Calculated properties

C (space group Fd-3m), Ge on C's site next to interstitial C, charge -1, spin 1/2, about Cs symmetry, nucleus: C with 4 C at 1.44 to 1.60 Å, 2.26 Å from the atom with the most spin, mean of 2 alike
functional: HSE
isotropic ¹³C hyperfine coupling a: 33.1 MHz
axial ¹³C hyperfine coupling b (A∥ = a + 2b): 3.40 MHz
net spin on the atom (in its Voronoi cell): 0.028 electrons
net s spin on the atom (in its PAW sphere): 0.005 electrons
net p spin on the atom (in its PAW sphere): 0.015 electrons

4H-CSi, Be dopant on a Si site adjacent to a S dopant on a C site, 4H polytype, charge +1, spin 1/2, on the hexagonal site of Si and the quasi-cubic site of C, about C1 symmetry, nucleus: C with 4 Si at 1.88 to 1.89 Å, 2.98 Å from the atom with the most spin
functional: DD-PBE0 on HSE06 geometries
isotropic ¹³C hyperfine coupling a: 6.69 MHz
axial ¹³C hyperfine coupling b (A∥ = a + 2b): 5.58 MHz
net spin on the atom (in its Voronoi cell): 0.050 electrons